DFT results

Calculations on a Sc substitutional on Hf paired with an Y substitutional on Zr (Sc_{Hf}–Y_{Zr}) in ordered Hf0.5Zr0.5O2 [Pc] (polar orthorhombic phase, Hf and Zr in alternate (001) planes, charge -1, spin 1/2, about C1 symmetry, nucleus: Zr with 7 O at 1.99 to 2.27 Å, 3.13 Å from the atom with the most spin) with PBEsol on HSE06 geometries (remark: this charge is never the stable one; the isotropic part is numerically unsure by about 3 MHz; the isotropic part lacks core polarization) yield an isotropic component of the ⁹¹Zr hyperfine tensor of 1.95 MHz.
With r²SCAN+rVV10, we obtain for a free-standing (011) slab of polar orthorhombic (Pca21) HfO2 with 8 cation layers (polar axis along c, 3 H2O adsorbed on each surface per 37 Å² cell) (remark: not checked against measurements; the bare film is only metastable; sensitive to the arrangement of H) a shift in bulk-based ionization potential from the bare-slab value (averaged over both surfaces) of 0.33 eV.
Calculations on an ordered monolayer of the amine C18H39N (R-NH2 → RNH2*, R = octadecyl) on β-Mo2N, clean (001) surface (coverage 5.54 molecules nm⁻², 1 per surface cell) with BEEF-vdW on rev-vdW-DF2 geometries (remark: not checked against measurements; r2SCAN+rVV10's magnetism here may be an artefact) yield a work function of the bare surface of 4.06 eV.
Calculations on a substitutional Bi impurity paired with a substitutional S impurity (Bi_{Ge}–S_{Ge}) in Ge-I (defect charge -1, Cs point symmetry, lattice constants taken from experiment) with HSE06 yield a mean bond length d_S–Ge from the defect S to its 2 nearest Ge atoms (64-atom host supercell, 1×1×1 k-mesh) of 2.274 angstrom.
Calculations on an interstitial N2 molecule in 2:2:1 amorphous In-Ga-Zn oxide (ratio In:Ga:Zn) with HISS (remark: a learned potential made the glass; not checked against measurements; a lower hop is often missed; one hop doesn't show how mobile it is; the sites that gave a value needn't be typical) yield a standard deviation of the lowest single-hop N2 migration barrier over void-adjacent sites in charge state 0 of 0.59 eV.
With r²SCAN+rVV10, we obtain for polar orthorhombic (Pca21) Hf0.5Zr0.5O2 with La on 3.12% of the cation sites and P on 3.12% of the cation sites (stress-free, one quasi-random Hf15Zr15LaPO64 cell) an effective number of nearest neighbors of La of 6.8, a mean La bond length of 2.381 angstrom, an effective number of nearest neighbors of Hf of 6.6, a mean Hf bond length of 2.126 angstrom, an effective number of nearest neighbors of Zr of 6.5 and a mean Zr bond length of 2.140 angstrom.
With rev-vdW-DF2, we obtain for the band of the Ga-O stretch of OH bonded to Ga (mixed with the antisymmetric Ga-N stretch of NH bonded to three Ga; 6 modes per cell) on (10-10) face of GaN whose topmost Ga atoms each carry one OH and whose topmost N atoms each carry one H (cell area 1.0 nm²) (remark: not checked against measurements) an IR intensity per cell with the field normal to the surface of 110 km/mol.
With PBEsol on r²SCAN geometries, we obtain for vacancy-mediated Be diffusion in TaC [Fm-3m] (Ta sublattice, paired with V_Ta, rich limits at the elemental references or the onset of spontaneous vacancy formation, other compounds not considered) (remark: the same calculation in r2SCAN missed its lab check; the lowest pair isn't fully relaxed; diffusion in real samples may be far faster) an activation energy for diffusion including vacancy formation in the tantalum-rich limit of 7.64 eV and an activation energy for diffusion including vacancy formation in the carbon-rich limit of 7.21 eV.
Calculations on the surface step Ru(chd)(CO)* → Ru(CO)* + chd* on the Ru(10-11) surface (chd: 1,3-cyclohexadiene) with harmonic transition-state theory on optB88-vdW//rev-vdW-DF2 (remark: the same calculation in rev-vdW-DF2 missed its lab check on barriers; an adsorbate's ring lies on the surface, and has nearly left its metal; close to its periodic image, so may depend on the cell's size; the barrier may be too low, as DFT didn't follow the whole path; DFT didn't follow the whole path) yield a log10 of the forward rate coefficient in s⁻¹ at 200 °C of -0.2, a log10 of the forward rate coefficient in s⁻¹ at 300 °C of 2.1 and a log10 of the forward rate coefficient in s⁻¹ at 400 °C of 3.7.
Calculations on an O atom (bonded to 3 In and 1 Ga at 1.87 to 2.35 Å) in amorphous InGaO_x (In/Ga = 1/1) (melt-quench model no. 5, without defects) with LAK on r²SCAN geometries (remark: such values missed their lab check; a learned potential made the glass) yield a C_Q (e²qQ/h) of ¹⁷O of -2.02 MHz.
Calculations on argon at the Σ19 (116)[1-10] symmetric tilt boundary of body-centered cubic Mo (A = 0.61 nm² per solute) with RPBE (remark: the same calculation in r2SCAN missed its lab check) yield a lowest segregation energy, referenced to a substitutional site in bulk Mo (negative values favour segregation) of -2.65 eV.
With r²SCAN with semicore states, we obtain for a Ga atom (bonded to 4 O at 1.81 to 1.91 Å) (the higher in coupling of 2 such) in amorphous InGaO_x (In/Ga = 1/2) (melt-quench model no. 4, without defects) (remark: such values missed their lab check; a learned potential made the glass) a ⁷¹Ga quadrupole coupling constant (C_Q) of 19.9 MHz.
Calculations on the band of the bend of GeH bonded to three Si (2 modes per cell) at the reacting site after the step O-H* + MoO2Cl2 → O-MoO2Cl* + HCl on Si0.5Ge0.5(100), with OH on each dimer's Si and H on its Ge, on alternate sides of the row (1.2 nm² cell) with GGA-PBEsol (remark: one random arrangement of the alloy; the product may have lower forms) yield an intensity-weighted band center in the harmonic approximation of 541 cm^-1.
With RPBE on r²SCAN geometries, we obtain for vacancy-mediated Ir diffusion in HfC [Fm-3m] (Hf sublattice, paired with V_Hf, rich limits at the elemental references or the onset of spontaneous vacancy formation, other compounds not considered) (remark: the same calculation in r2SCAN missed its lab check; diffusion in real samples may be far faster) an activation energy for diffusion including vacancy formation in the hafnium-rich limit of 11.30 eV and an activation energy for diffusion including vacancy formation in the carbon-rich limit of 10.18 eV.
With PBEsol ΔSCF on r²SCAN+rVV10 geometries, we obtain for a surface Ti atom (bonded to H and 8 Si; level with the adsorbate-free surface's top heavy atom) beside intact adsorbed SiH3Cl on bare C54-TiSi2(001) (coverage 0.64 per nm²) (remark: its lab check passed, but had no case like this; the thin slab distorts; the surface is metastable, as it has a lower form; at best metastable, as a reacted form is lower) a titanium 2p3/2 core-electron binding energy shift (ΔCEBE) from the same level in the substrate of 0.53 eV.
Calculations on the oxidative addition reaction Rh(Me-amd)(CO)(g) + HF(g) → RhH(Me-amd)F(CO)(g) (Me-amd: N,N'-dimethylacetamidinate) with transition-state theory with Eckart tunneling on PW6B95-D3(BJ)//ωB97X-D3(BJ) (remark: the same calculation in ωB97M-V missed its lab check on rates; may be far slower at low pressure) yield a log10(k_∞/cm³ molecule⁻¹ s⁻¹) at 100 °C of -15.5, a log10(k_∞/cm³ molecule⁻¹ s⁻¹) at 200 °C of -15.1, a log10(k_∞/cm³ molecule⁻¹ s⁻¹) at 300 °C of -14.7 and a log10(k_∞/cm³ molecule⁻¹ s⁻¹) at 400 °C of -14.5.